r2SCAN gives interstitial H near the interface of SiO2 on Si(001) (model 2) (5.3 Å into the amorphous SiO2 from interface 1, bonded to 1 O at charge +1, bonded to 1 Si at charge -1) (remark: one site in one model; its depth differs with its charge; the same calculation in HSE06 missed its lab check) an effective correlation energy U (negative for negative-U behavior), charge state 0 of -0.98 eV.
HISS gives the O2 interstitial in amorphous InGaZnO4 with a low mass density of 5.24 g cm⁻³ (cavity-adjacent position occupied in the 0 charge state by spin-triplet O2, with a 2.40 Å Zn–O bond and the second O uncoordinated by metal) (remark: a learned potential made the glass; not checked against measurements, and a related check on crystals missed; one site in one model) an effective correlation energy U of 0.62 eV.
HISS predicts that N on O's site in amorphous In-Ga-Zn oxide (In:Ga:Zn = 3:1:1) (at an O site originally bonded to Zn at 1.92 Å, In at 2.06 Å, In at 2.08 Å) (remark: a learned potential made the glass; not checked against measurements, and a related check on crystals missed; a single hole may be bound too weakly; one site in one model) has an effective correlation energy U of 0.48 eV.
HISS predicts that interstitial C near SiO2 on the (0001) and (000-1) faces of 4H-SiC (6.1 Å into the 4H-SiC from interface 2, the C face, (000-1), of 4H-SiC against SiO2, bonded to 1 C + 2 Si at charge +2, bonded to 4 Si at charge -2) (remark: one site in one model; a lower state of another sort isn't counted; the same calculation in HSE06 missed its lab check) has an effective correlation energy U (negative for negative-U behavior), charge state +1 of 0.75 eV.
r2SCAN predicts that interstitial-type H defect near the interface of an orthorhombic Hf0.5Zr0.5O2(100) layer on non-crystalline SiO2 (4.1 Å into the orthorhombic Hf0.5Zr0.5O2 from interface 2, bonded to 1 O at charge +1, bonded to 1 Hf + 2 Zr at charge -1) (remark: one site in one model; the H stays a proton, with its electrons on the stack's own atoms; its depth differs with its charge; the same calculation in HSE06 missed its lab check) has an effective correlation energy U (negative for negative-U behavior), charge state 0 of -3.19 eV.
r2SCAN gives a Ga vacancy near the interface of Al2O3 on GaN(0001) (6.1 Å into the GaN from interface 1 (Ga-face (0001) GaN against Al2O3), site bonded to 4 N) (remark: one site in one model; the defect moves or rebonds away from this site; a broken-symmetry spin state; the same calculation in HSE06 missed its lab check) an effective correlation energy U (negative for negative-U behavior), charge state +2 of -0.41 eV and an effective correlation energy U (negative for negative-U behavior), charge state +1 of 0.10 eV.
HSE06 (relaxed in HSE06) predicts that a peroxo species hosting self-trapped holes (charge state +2) in amorphous In-Ga-Zn-O (cation composition 2:1:3) (within a few Å of an O atom contributing to the VBM, initially fourfold coordinated by Zn (1.89, 1.92, 1.96 Å) and In (2.11 Å)) (remark: a learned potential made the glass; not checked against measurements, and a related check on crystals missed; one site in one model) has an effective correlation energy U of -1.05 eV.
HISS predicts that O interstitial in amorphous In-Ga-O (In:Ga = 3:1) (at a site where it rests at charge 0 as a peroxide ion, with O bonded to In at 2.16 Å, In at 2.25 Å, In at 2.45 Å, and O bonded to Ga at 2.01 Å, In at 2.10 Å) (remark: a learned potential made the glass; not checked against measurements, and a related check on crystals missed; a single hole may be bound too weakly; one site in one model; a lower form of another sort isn't counted) has an effective correlation energy U of -1.81 eV.
HISS gives interstitial H near the Si3N4/Al0.25Ga0.75N interfaces on both polar faces (depth 5.8 Å in Al0.25Ga0.75N from interface 2 (N-polar (000-1) Al0.25Ga0.75N/Si3N4), q = +1: bonded to 1 N, q = -1: bonded to 3 Al) (remark: one site in one model; the H stays a proton, with its electrons on the stack's own atoms; its depth differs with its charge; the same calculation in HSE06 missed its lab check) an effective correlation energy U (negative for negative-U behavior), charge state 0 of -2.91 eV.
DD-PBE0 predicts that N on O's site in amorphous In-Ga-Zn oxide (In:Ga:Zn = 2:2:1) (at an O site originally bonded to Ga at 1.83 Å, Zn at 1.99 Å, In at 2.18 Å) (remark: a learned potential made the glass; not checked against measurements, and a related check on crystals missed; a single hole may be bound too weakly; one site in one model) has an effective correlation energy U of 0.15 eV.
r2SCAN predicts that interstitial O in amorphous Ga2O3 (at a site where it rests at charge 0 as a peroxide ion, with O bonded to Ga at 1.93 Å, Ga at 1.96 Å, and O bonded to Ga at 2.03 Å, Ga at 2.12 Å) (remark: a learned potential made the glass; not checked against measurements, and a related check on crystals missed; a single hole may be bound too weakly; one site in one model; a lower form of another sort isn't counted) has an effective correlation energy U of -0.68 eV.
HISS predicts that molecular O2 at an interstitial site in a-In-Zn-O (In:Zn atomic ratio 2:1) (at a site beside a void where it rests at charge 0 as a triplet O2 molecule, with O bonded to Zn at 2.33 Å, and O bonded to Zn at 2.35 Å) (remark: a learned potential made the glass; not checked against measurements, and a related check on crystals missed; one site in one model; includes a lasting rearrangement of the glass) has an effective correlation energy U of 0.32 eV.
HSE06 (relaxed in HSE06) gives interstitial O in amorphous In-Zn oxide (In:Zn = 1:5) (mean over sites) (remark: a learned potential made the glass; not checked against measurements, and a related check on crystals missed) an effective correlation energy U of -0.83 eV.
TASK predicts that an O vacancy near the SiO2/Si0.75Ge0.25(110) interface, Si0.75Ge0.25 coherently strained to Si (within a-SiO2, 5.5 Å beyond interface 2, first shell of 2 Si) (remark: one site in one model; not converged with the cell's size; the same calculation in HSE06 missed its lab check) has an effective correlation energy U (negative for negative-U behavior), charge state +1 of -1.14 eV.
DD-PBE0 predicts that a peroxo species hosting self-trapped holes (charge state +2) in amorphous In-Ga-Zn-O (cation composition 2:1:1) (on atoms within a few Å of an O site at the VBM, initially bonded to Ga (1.94 Å), Zn (1.95 Å) and In (2.06 Å)) (remark: a learned potential made the glass; not checked against measurements, and a related check on crystals missed; a single hole may be bound too weakly; one site in one model) has an effective correlation energy U of -0.86 eV.
HISS predicts that O-vacancy defect near the interface between Al2O3 and Ge(001) (3.4 Å deep in a-Al2O3 on the lower Ge(001) face, interface 2, 3 Al neighbours) (remark: one site in one model; a nearby site is lower; a lower state of another sort isn't counted; includes a wider rearrangement of the stack; not converged with the cell's size; a lower structure may be missing; the same calculation in HSE06 missed its lab check) has an effective correlation energy U (negative for negative-U behavior), charge state +1 of -0.37 eV.
HISS gives O interstitial in amorphous In-Zn-O (In:Zn = 1:1) (site with a peroxide local minimum at q = 0, O–cation distances 2.16 Å (In) and 2.16 Å (In) at one end, 2.01 Å (Zn) and 2.23 Å (In) at the other) (remark: a learned potential made the glass; not checked against measurements, and a related check on crystals missed; a single hole may be bound too weakly; one site in one model) an effective correlation energy U of -1.72 eV.
r2SCAN gives interstitial O near the interface of amorphous Al2O3 on amorphous InGaZnO4 (2.3 Å into the amorphous InGaZnO4 from interface 1, bonded to 2 O at charge +2, bonded to 2 Ga + 1 Zn at charge -2) (remark: one site in one model; includes a wider rearrangement of the stack; the defect moves or rebonds away from this site; not converged with the cell's size; the same calculation in HSE06 missed its lab check) an effective correlation energy U (negative for negative-U behavior), charge state -1 of 0.00 eV.
HSE06 predicts that oxygen vacancy near the a-HfO2/a-Al2O3 interface (within a-HfO2, 4.1 Å beyond interface 2, first shell of 3 Hf) (remark: one site in one model; a lower structure may be missing; this method missed its lab check) has an effective correlation energy U (negative for negative-U behavior), charge state +1 of 0.03 eV.
r2SCAN predicts that an interstitial O2 molecule in amorphous In-Ga oxide (In:Ga = 1:2) (at a site beside a void where it rests at charge 0 as a triplet O2 molecule, with O bonded to no metal, and O bonded to no metal) (remark: a learned potential made the glass; not checked against measurements, and a related check on crystals missed; one site in one model; includes a lasting rearrangement of the glass) has an effective correlation energy U of 0.25 eV.
r2SCAN gives oxygen vacancy near the a-ZrO2/a-Al2O3 interface (within a-ZrO2, 4.1 Å beyond interface 2, first shell of 3 Zr) (remark: one site in one model; not converged with the cell's size; a lower structure may be missing; the same calculation in HSE06 missed its lab check) an effective correlation energy U (negative for negative-U behavior), charge state +1 of 0.05 eV.
HSE06 predicts that oxygen vacancy near the a-SiO2/a-InGaZnO4 interface (within a-SiO2, 3.2 Å beyond interface 1, first shell of 2 Si) (remark: one site in one model; includes a wider rearrangement of the stack; not converged with the cell's size; this method missed its lab check) has an effective correlation energy U (negative for negative-U behavior), charge state +1 of -3.78 eV.
TASK gives an O vacancy near the interfaces of Hf0.5Zr0.5O2 over SiO2 on Si(001) (3.7 Å into the amorphous Hf0.5Zr0.5O2 from interface 3, the second interface of SiO2 with Hf0.5Zr0.5O2, at a site bonded to 2 Hf + 1 Zr) (remark: one site in one model; not converged with the cell's size; a lower structure may be missing; the same calculation in HSE06 missed its lab check) an effective correlation energy U (negative for negative-U behavior), charge state +1 of -0.24 eV.
HISS predicts that the nitrogen-on-oxygen substitutional defect in amorphous indium-gallium-zinc oxide (In:Ga:Zn molar ratio of 5:1:3) (4-fold O site, pre-defect distances 1.91/1.98 Å to Zn and 2.16/2.23 Å to In) (remark: a learned potential made the glass; not checked against measurements, and a related check on crystals missed; a single hole may be bound too weakly; one site in one model) has an effective correlation energy U of -0.85 eV.